Relaxed structures from a DFT study of interstitial Be at the Sb core of the 30° Shockley partial in GaSb (F-43m)

They can include metastable forms and reference structures, such as a clean host or a free molecule. Learned potentials proposed many of the starting structures, and made any amorphous part.

The defect in the dipole's cell (BeGa288Sb288, charge -2), relaxed in r2SCAN:
577
Lattice="23.1983 -21.2788 1.0439 21.9976 21.2788 -0.9209 0 0 17.3492" pbc="T T T"
Sb 13.523 10.174 -0.387
Ga 31.089 11.084 -0.315
Sb 18.606 6.627 -0.199
Sb 26.139 6.625 -0.166
Ga 21.115 7.505 -0.164
Ga 28.633 7.512 -0.225
Sb 21.092 10.162 -0.177
Sb 28.605 10.164 -0.229
Ga 16.047 11.049 -0.249
Ga 23.599 11.044 -0.172
Sb 16.072 13.714 -0.219
Ga 26.107 14.589 -0.169
Ga 18.664 3.969 -0.129
Ga 26.206 3.972 -0.109
Sb 23.603 13.701 -0.133
Ga 18.595 14.59 -0.143
Sb 18.655 17.248 -0.053
Sb 26.138 17.244 -0.087
Ga 16.349 0.428 0.04
Ga 21.176 18.147 -0.024
Sb 13.878 -0.471 0.132
Ga 14.014 -3.119 0.283
Ga 29.067 -3.101 0.262
Sb 31.697 -7.508 0.436
Sb 34.23 -3.88 0.432
Ga 11.584 -6.687 0.471
Ga 34.215 -6.567 0.535
Sb 11.551 -4.048 0.482
Sb 9.087 -7.562 0.64
Ga 6.646 -3.161 0.78
Ga 36.776 -3.038 0.929
Sb 6.699 -0.48 0.945
Ga 4.257 0.467 1.001
Sb 44.563 -0.465 1.196
Ga 42.099 0.445 1.255
Sb 4.58 3.112 1.309
Sb 36.936 -0.392 1.406
Ga 7.135 3.992 1.391
Sb 7.189 6.652 1.497
Ga 37.322 4.055 1.623
Sb 37.361 6.693 1.656
Ga 9.733 7.487 1.693
Sb 12.349 3.019 1.84
Sb 34.836 3.22 1.824
Ga 32.367 7.569 1.794
Sb 32.349 10.206 1.821
Ga 12.262 11.092 1.754
Sb 14.811 6.618 1.864
Sb 29.893 6.636 1.934
Sb 17.314 10.167 1.933
Ga 14.857 3.951 1.95
Ga 29.951 3.98 2.002
Sb 22.38 6.62 2.012
Ga 17.327 7.505 1.955
Ga 24.88 7.501 2.004
Sb 24.848 10.154 1.993
Ga 19.83 11.047 1.989
Ga 27.347 11.035 1.95
Sb 19.846 13.706 2.028
Sb 27.336 13.683 1.986
Ga 22.358 14.592 2.046
Sb 10.184 -0.629 2.115
Sb 32.522 -0.438 2.128
Sb 19.947 3.085 2.06
Sb 27.467 3.086 2.063
Ga 22.445 3.965 2.073
Sb 22.407 17.25 2.134
Ga 24.918 18.146 2.107
Sb 17.626 -0.458 2.221
Sb 25.134 -0.459 2.209
Ga 20.104 0.433 2.209
Ga 27.624 0.431 2.166
Ga 12.613 0.393 2.303
Sb 20.265 -18.169 2.385
Ga 22.772 -17.271 2.356
Sb 22.84 -14.615 2.434
Sb 20.335 -7.528 2.449
Ga 22.836 -6.647 2.438
Sb 15.274 -4.012 2.443
Sb 22.775 -3.992 2.365
Ga 17.753 -3.11 2.372
Ga 25.276 -3.112 2.372
Ga 17.857 -13.71 2.492
Ga 25.354 -13.731 2.451
Sb 17.86 -11.061 2.515
Sb 25.376 -11.072 2.478
Ga 20.359 -10.18 2.471
Ga 27.894 -10.197 2.534
Sb 27.884 -7.536 2.498
Ga 15.323 -6.661 2.51
Sb 30.356 -3.984 2.476
Ga 32.864 -3.056 2.528
Ga 12.857 -10.213 2.622
Sb 12.84 -7.575 2.615
Ga 30.398 -6.645 2.578
Sb 32.949 -11.107 2.69
Sb 35.48 -7.505 2.74
Ga 10.311 -3.224 2.701
Ga 34.81 0.706 2.657
Ga 7.834 -6.728 2.839
Sb 7.831 -4.092 2.919
Ga 38.013 -6.657 2.983
Sb 38.066 -3.995 3.072
Ga 7.897 0.542 3.068
Ga 40.615 -3.132 3.17
Sb 3.059 -0.462 3.175
Ga 0.585 0.447 3.278
Sb 40.88 -0.477 3.409
Ga 38.418 0.39 3.509
Sb 8.412 3.109 3.584
Sb 38.544 3.08 3.733
Ga 36.114 7.578 3.838
Ga 11.023 3.864 3.947
Sb 10.996 6.561 3.904
Ga 33.631 4.175 3.984
Sb 33.595 6.783 3.977
Ga 13.518 7.49 4.006
Sb 13.521 10.172 3.951
Ga 31.1 11.053 4.021
Sb 18.606 6.625 4.138
Ga 28.639 7.515 4.11
Sb 28.604 10.164 4.108
Ga 16.043 11.054 4.09
Sb 16.064 13.722 4.123
Sb 16.163 3.076 4.156
Sb 31.214 3.093 4.155
Ga 18.668 3.968 4.209
Ga 26.205 3.965 4.227
Sb 26.145 6.62 4.169
Ga 21.115 7.504 4.173
Sb 21.093 10.161 4.159
Ga 23.6 11.045 4.167
Sb 23.607 13.702 4.204
Ga 18.59 14.592 4.201
Ga 26.112 14.587 4.174
Ga 31.28 0.41 4.307
Sb 23.715 3.081 4.253
Sb 26.142 17.244 4.256
Sb 18.645 17.251 4.298
Ga 21.169 18.147 4.321
Be 9.471 -0.672 4.442
Sb 21.381 -0.454 4.385
Sb 28.812 -0.458 4.387
Ga 16.369 0.426 4.374
Ga 23.869 0.429 4.367
Sb 24.01 -18.168 4.517
Ga 26.54 -17.275 4.535
Sb 19.017 -3.992 4.547
Ga 21.507 -3.106 4.52
Sb 13.904 -0.488 4.462
Ga 19.027 -17.275 4.573
Sb 19.091 -14.618 4.643
Sb 26.607 -14.615 4.623
Ga 21.593 -13.73 4.612
Sb 21.608 -11.073 4.638
Ga 24.115 -10.191 4.642
Sb 24.097 -7.534 4.617
Ga 19.076 -6.644 4.615
Sb 26.549 -4.002 4.566
Ga 14.022 -3.142 4.615
Ga 29.054 -3.104 4.607
Ga 29.138 -13.748 4.712
Sb 29.166 -11.078 4.72
Ga 16.609 -10.177 4.691
Sb 16.583 -7.531 4.674
Ga 26.606 -6.658 4.65
Sb 14.115 -11.065 4.779
Ga 31.691 -10.191 4.833
Sb 31.702 -7.511 4.772
Ga 11.595 -6.732 4.805
Sb 11.572 -4.102 4.836
Sb 34.247 -3.884 4.767
Ga 34.221 -6.571 4.87
Sb 9.091 -7.586 4.985
Ga 6.651 -3.163 5.127
Ga 36.815 -3.084 5.245
Ga 34.895 0.701 5.171
Ga 4.362 0.45 5.32
Sb 6.873 -0.49 5.376
Sb 44.524 -0.463 5.555
Ga 42.044 0.443 5.634
Sb 37.173 -0.465 5.691
Sb 4.605 3.1 5.652
Ga 7.161 3.946 5.79
Sb 7.202 6.619 5.847
Ga 37.348 4.061 5.912
Sb 37.369 6.697 5.979
Ga 9.736 7.481 6.042
Sb 34.877 3.199 6.072
Ga 12.26 11.09 6.093
Sb 12.353 3.013 6.197
Sb 14.811 6.618 6.203
Ga 32.36 7.58 6.183
Sb 32.348 10.214 6.188
Ga 14.86 3.951 6.291
Ga 29.942 3.985 6.302
Sb 22.382 6.621 6.349
Sb 29.887 6.64 6.275
Ga 17.328 7.504 6.291
Ga 24.882 7.501 6.337
Sb 17.315 10.166 6.268
Sb 24.849 10.154 6.331
Ga 19.832 11.044 6.326
Ga 27.348 11.036 6.29
Sb 27.339 13.684 6.33
Sb 32.746 -0.38 6.41
Sb 19.949 3.086 6.398
Sb 27.461 3.086 6.403
Ga 22.448 3.966 6.411
Sb 19.851 13.702 6.362
Ga 22.362 14.591 6.384
Ga 20.116 0.434 6.539
Ga 27.578 0.432 6.544
Sb 22.416 17.248 6.468
Ga 24.927 18.148 6.453
Sb 17.637 -0.457 6.558
Sb 25.103 -0.462 6.566
Ga 12.675 0.389 6.63
Sb 20.256 -18.169 6.728
Ga 22.77 -17.274 6.7
Sb 22.771 -3.994 6.704
Ga 17.756 -3.11 6.708
Ga 25.271 -3.114 6.711
Sb 10.277 -0.69 6.66
Sb 22.838 -14.616 6.774
Ga 17.862 -13.706 6.823
Ga 25.353 -13.731 6.793
Sb 25.379 -11.07 6.816
Ga 20.359 -10.179 6.808
Sb 20.333 -7.527 6.787
Sb 27.893 -7.528 6.835
Ga 15.325 -6.66 6.849
Ga 22.833 -6.647 6.776
Sb 15.277 -4.01 6.787
Sb 30.379 -3.963 6.808
Sb 17.861 -11.058 6.851
Ga 27.898 -10.192 6.875
Ga 30.411 -6.63 6.911
Ga 32.892 -3.017 6.85
Sb 32.949 -11.113 7.029
Ga 12.86 -10.218 6.968
Sb 12.846 -7.584 6.964
Sb 35.475 -7.507 7.082
Ga 10.35 -3.288 7.059
Ga 7.834 -6.713 7.179
Ga 38.005 -6.655 7.333
Sb 7.841 -4.078 7.272
Sb 38.046 -3.99 7.437
Ga 40.59 -3.119 7.518
Sb 3.115 -0.463 7.491
Ga 0.64 0.445 7.574
Ga 8.102 0.384 7.709
Sb 40.762 -0.454 7.79
Ga 38.278 0.486 7.938
Sb 8.448 3.038 7.969
Sb 38.513 3.145 8.082
Sb 11.004 6.558 8.244
Ga 36.121 7.551 8.174
Ga 11.019 3.863 8.309
Ga 33.643 4.008 8.295
Sb 33.632 6.663 8.303
Ga 13.519 7.492 8.347
Sb 13.523 10.173 8.288
Sb 28.605 10.164 8.449
Ga 16.047 11.049 8.426
Ga 31.088 11.087 8.363
Sb 16.165 3.079 8.497
Sb 31.178 3.118 8.482
Ga 18.667 3.971 8.546
Sb 18.607 6.628 8.476
Sb 26.139 6.625 8.509
Ga 21.117 7.506 8.511
Ga 28.632 7.512 8.451
Sb 21.092 10.162 8.498
Ga 23.599 11.046 8.505
Sb 16.073 13.713 8.455
Sb 23.605 13.701 8.545
Ga 18.596 14.591 8.531
Ga 26.107 14.593 8.515
Ga 31.403 0.475 8.553
Sb 23.715 3.082 8.592
Ga 26.206 3.972 8.566
Sb 18.657 17.249 8.62
Sb 26.149 17.245 8.6
Sb 21.364 -0.456 8.73
Sb 28.911 -0.45 8.687
Ga 16.378 0.428 8.712
Ga 23.845 0.429 8.716
Ga 21.179 18.147 8.651
Sb 13.915 -0.467 8.827
Sb 24.023 -18.17 8.851
Ga 19.024 -17.27 8.916
Ga 26.551 -17.284 8.88
Ga 21.589 -13.727 8.95
Sb 19.012 -3.994 8.886
Sb 26.557 -3.992 8.9
Ga 21.502 -3.108 8.859
Ga 29.066 -3.101 8.938
Sb 19.085 -14.612 8.982
Sb 26.614 -14.623 8.956
Sb 21.608 -11.07 8.975
Ga 16.603 -10.186 9.029
Ga 24.116 -10.187 8.979
Sb 16.578 -7.537 9.014
Sb 24.1 -7.529 8.953
Ga 26.612 -6.651 8.985
Ga 19.071 -6.647 8.954
Ga 14.016 -3.124 8.95
Ga 29.145 -13.758 9.052
Sb 14.112 -11.086 9.12
Sb 29.168 -11.085 9.055
Sb 31.697 -7.511 9.11
Ga 11.603 -6.727 9.15
Sb 34.23 -3.881 9.106
Ga 31.69 -10.191 9.17
Ga 34.214 -6.568 9.21
Sb 11.582 -4.107 9.213
Sb 9.091 -7.56 9.327
Ga 6.647 -3.12 9.48
Ga 36.776 -3.039 9.602
Ga 4.31 0.439 9.705
Sb 6.757 -0.476 9.801
Sb 44.576 -0.464 9.851
Ga 42.109 0.444 9.915
Sb 4.598 3.093 9.999
Sb 36.935 -0.392 10.077
Ga 7.169 3.93 10.131
Sb 7.202 6.608 10.188
Ga 37.321 4.057 10.298
Sb 37.36 6.695 10.334
Ga 9.734 7.481 10.377
Ga 12.261 11.091 10.429
Sb 12.357 2.997 10.538
Sb 34.835 3.22 10.498
Sb 14.813 6.618 10.541
Ga 32.367 7.57 10.47
Sb 32.35 10.207 10.498
Sb 10.194 -0.63 10.58
Ga 14.85 3.95 10.63
Sb 29.893 6.636 10.61
Ga 17.327 7.506 10.63
Sb 17.315 10.168 10.608
Ga 27.35 11.045 10.626
Sb 19.947 3.087 10.736
Sb 27.467 3.086 10.738
Ga 22.445 3.968 10.748
Ga 29.95 3.981 10.678
Sb 22.381 6.622 10.687
Ga 24.881 7.505 10.679
Sb 24.852 10.158 10.669
Ga 19.83 11.048 10.664
Sb 19.845 13.707 10.703
Sb 27.347 13.693 10.665
Ga 22.356 14.594 10.722
Sb 32.522 -0.438 10.803
Ga 27.622 0.432 10.842
Sb 22.407 17.25 10.81
Ga 24.915 18.153 10.788
Sb 17.632 -0.456 10.902
Sb 25.132 -0.458 10.885
Ga 20.107 0.435 10.885
Ga 22.775 -17.274 11.031
Sb 22.772 -3.991 11.04
Ga 17.751 -3.109 11.048
Ga 25.274 -3.11 11.047
Ga 12.571 0.347 10.98
Sb 20.267 -18.17 11.057
Sb 22.842 -14.617 11.106
Ga 25.356 -13.734 11.124
Sb 25.377 -11.075 11.15
Ga 20.357 -10.178 11.146
Sb 20.332 -7.525 11.125
Ga 22.834 -6.645 11.112
Sb 15.271 -4.002 11.124
Ga 17.855 -13.708 11.167
Sb 17.858 -11.059 11.191
Ga 27.895 -10.199 11.207
Sb 27.884 -7.537 11.171
Ga 15.321 -6.651 11.186
Sb 30.356 -3.985 11.15
Ga 32.865 -3.056 11.203
Ga 12.861 -10.219 11.305
Sb 12.847 -7.586 11.306
Ga 30.398 -6.646 11.252
Ga 34.811 0.707 11.331
Sb 32.95 -11.112 11.365
Sb 35.48 -7.506 11.414
Ga 10.335 -3.116 11.373
Ga 7.841 -6.688 11.522
Sb 7.864 -4.056 11.604
Ga 38.013 -6.657 11.657
Sb 38.066 -3.995 11.745
Ga 40.615 -3.131 11.843
Sb 3.034 -0.455 11.852
Ga 0.57 0.448 11.943
Ga 8.244 0.334 12.039
Sb 40.886 -0.476 12.073
Ga 38.422 0.389 12.176
Sb 8.452 3.018 12.31
Sb 38.543 3.08 12.405
Ga 36.115 7.58 12.518
Ga 11.008 3.87 12.627
Sb 11.007 6.564 12.578
Sb 13.524 10.177 12.626
Ga 33.631 4.176 12.658
Sb 33.596 6.783 12.652
Ga 13.519 7.497 12.681
Ga 31.101 11.062 12.695
Sb 16.162 3.078 12.832
Sb 31.214 3.093 12.83
Sb 18.606 6.627 12.813
Sb 26.146 6.622 12.844
Ga 21.114 7.505 12.848
Ga 28.639 7.519 12.785
Sb 21.093 10.162 12.834
Sb 28.607 10.167 12.783
Ga 23.599 11.047 12.841
Ga 16.044 11.058 12.765
Sb 16.065 13.725 12.797
Ga 26.108 14.596 12.846
Sb 23.714 3.082 12.928
Ga 18.664 3.969 12.884
Ga 26.205 3.967 12.902
Sb 23.606 13.702 12.878
Ga 18.589 14.594 12.875
Sb 26.15 17.249 12.929
Ga 16.357 0.425 13.048
Ga 23.865 0.429 13.044
Ga 31.281 0.41 12.982
Sb 18.643 17.252 12.972
Ga 21.165 18.149 12.994
Sb 21.376 -0.452 13.065
Sb 28.813 -0.458 13.062
Sb 24.01 -18.168 13.191
Ga 19.026 -17.276 13.245
Ga 26.541 -17.275 13.21
Sb 19.013 -3.989 13.225
Sb 26.548 -4 13.239
Ga 21.504 -3.105 13.196
Sb 13.895 -0.468 13.152
Sb 19.091 -14.618 13.315
Sb 26.609 -14.616 13.294
Ga 21.593 -13.73 13.283
Sb 21.608 -11.072 13.31
Ga 24.114 -10.19 13.313
Sb 24.096 -7.534 13.29
Ga 26.605 -6.656 13.322
Ga 19.073 -6.641 13.292
Ga 14.005 -3.12 13.29
Ga 29.054 -3.104 13.281
Ga 29.142 -13.751 13.381
Sb 29.167 -11.08 13.39
Ga 16.607 -10.172 13.368
Sb 16.579 -7.525 13.352
Sb 31.702 -7.511 13.445
Sb 34.248 -3.884 13.441
Sb 14.115 -11.063 13.464
Ga 31.691 -10.19 13.505
Ga 11.591 -6.694 13.475
Ga 34.222 -6.571 13.544
Sb 11.555 -4.066 13.51
Sb 9.097 -7.577 13.656
Ga 6.647 -3.115 13.8
Ga 34.899 0.7 13.844
Ga 36.817 -3.083 13.919
Ga 4.305 0.454 14.016
Sb 6.75 -0.462 14.076
Sb 44.51 -0.46 14.224
Ga 42.034 0.443 14.305
Sb 4.594 3.105 14.326
Sb 37.18 -0.464 14.362
Ga 7.163 3.948 14.439
Sb 7.199 6.621 14.517
Ga 37.349 4.059 14.587
Sb 34.878 3.198 14.746
Sb 37.371 6.695 14.655
Ga 9.733 7.485 14.707
Ga 12.26 11.092 14.767
Sb 10.185 -0.613 14.915
Sb 12.353 3.004 14.861
Sb 14.812 6.619 14.876
Sb 29.888 6.641 14.949
Ga 32.361 7.581 14.857
Sb 17.316 10.167 14.942
Sb 32.349 10.215 14.86
Ga 14.847 3.952 14.962
Ga 29.943 3.986 14.976
Sb 22.382 6.621 15.023
Ga 17.327 7.506 14.965
Ga 24.882 7.504 15.012
Sb 24.851 10.157 15.004
Ga 19.831 11.044 15
Ga 27.35 11.043 14.963
Sb 19.849 13.702 15.036
Sb 27.345 13.692 14.997
Sb 32.749 -0.38 15.084
Sb 19.948 3.086 15.073
Sb 27.461 3.086 15.078
Ga 22.446 3.966 15.086
Ga 22.359 14.591 15.055
Sb 22.41 17.247 15.142
Ga 24.917 18.152 15.113
Sb 17.623 -0.455 15.237
Sb 25.103 -0.462 15.241
Ga 20.105 0.433 15.22
Ga 27.578 0.432 15.218
Ga 12.565 0.358 15.302
Sb 20.252 -18.17 15.4
Ga 22.763 -17.272 15.368
Sb 22.836 -14.614 15.446
Sb 22.77 -3.994 15.378
Ga 17.747 -3.107 15.386
Ga 25.27 -3.114 15.386
Ga 17.864 -13.706 15.497
Ga 25.351 -13.727 15.46
Sb 17.862 -11.058 15.524
Sb 25.378 -11.068 15.487
Ga 20.36 -10.179 15.483
Ga 27.896 -10.186 15.54
Sb 20.333 -7.527 15.462
Sb 27.893 -7.524 15.506
Ga 15.319 -6.65 15.526
Ga 22.833 -6.648 15.451
Sb 15.266 -4.001 15.459
Sb 30.38 -3.962 15.482
Ga 32.893 -3.017 15.524
Ga 12.855 -10.198 15.647
Sb 12.835 -7.559 15.638
Ga 30.412 -6.629 15.584
Sb 32.949 -11.109 15.702
Ga 10.326 -3.104 15.688
Sb 35.475 -7.505 15.757
Ga 7.84 -6.694 15.844
Sb 7.863 -4.059 15.922
Ga 38.005 -6.654 16.008
Sb 38.046 -3.989 16.113
Ga 40.59 -3.118 16.193
Sb 3.045 -0.455 16.165
Ga 8.181 0.38 16.265
Ga 0.59 0.452 16.262
Sb 40.763 -0.453 16.469
Ga 38.279 0.483 16.614
Sb 8.43 3.042 16.626
Sb 38.513 3.143 16.757
Ga 36.12 7.553 16.847
Ga 10.997 3.872 16.944
Sb 11.002 6.565 16.912
Ga 33.645 4.008 16.969
Sb 33.632 6.663 16.976
Ga 13.518 7.494 17.016
Ga 31.404 0.475 17.226
Sb 16.161 3.079 17.165
Sb 31.179 3.118 17.156
Sb 23.716 3.081 17.267
Sb 21.363 -0.457 17.405
Sb 28.913 -0.45 17.36
Ga 23.844 0.428 17.392
Sb 24.009 -18.165 17.522
Ga 26.535 -17.268 17.533
Ga 21.502 -3.109 17.534
Ga 19.023 -17.27 17.59
Sb 26.607 -14.61 17.628
Ga 21.59 -13.728 17.623
Sb 21.61 -11.07 17.649
Sb 24.102 -7.53 17.627
Ga 19.071 -6.648 17.629
Sb 19.011 -3.995 17.559
Sb 26.558 -3.993 17.574
Sb 19.086 -14.612 17.656
Ga 29.134 -13.735 17.704
Sb 29.164 -11.069 17.724
Ga 16.604 -10.187 17.703
Ga 24.117 -10.187 17.653
Sb 16.578 -7.538 17.685
Ga 26.613 -6.651 17.659
Sb 14.112 -11.083 17.791
Ga 31.69 -10.188 17.841
